DFT results

W₂O₂I₅Br₃ [P1]
functional: vdW-DF2
mixing energy relative to WOBr₄ and WOI₄ in the I4 structure: 0.473 meV/atom